Computed values

Within HSE06, trigonal Cu2ZrP2 (space group P-3m1, #164) (under uniaxial strain of +4.5% in the [0001] direction) is found to have a theoretical electronic band gap of 0.00 eV. Within Stillinger-Weber (force field), tetragonal Cd3Hg2Se5 (space group I-4m2, #119) (remark: without LO-TO splitting) is found to have a highest-frequency Γ mode without LO–TO splitting of 255 1/cm. trigonal Ga5AlN2As4 (space group P3m1, #156) was studied in r2SCAN, where its length of lattice vector a equals 3.758 Å, its unit cell dimension c equals 18.44 Å, its density ρ equals 5.178 g cm⁻³ and its mean nearest-neighbor separation equals 2.211 Å. Within HSE06, Ca2IrH5 (space group I4mm) (on the lattice of Sr2IrH5) (remark: without LO-TO splitting) is found to have a highest-frequency Γ mode without LO–TO splitting of 1995 1/cm. Al5PSb4 (space group R3m) (at 1.5 GPa) was studied in vdW-DF2 (remark: doubtful: the gap is so narrow that the bands may be crossed or inverted), where its theoretical electronic band gap equals 0.12 eV. Within SevenNet-0 (machine-learned potential), LaCo2SbAs (space group Fmm2) is found to have a highest zone-center phonon frequency of the computed cell of 290.6 1/cm and a LaCo2As2–LaCo2Sb2 mixing energy (I4/mmm endmembers as reference) of -17.11 meV per atom. Within PBEsol, tetragonal CaYPt2 (space group P4/mmm, #123) is found to have a lowest optical-branch frequency at the BZ center (negative for an imaginary mode) of 74.09 1/cm. Within HSE06, rhombohedral Nb2Zr2C3 (space group R3m, #160) is found to have a theoretical electronic band gap of 0.00 eV.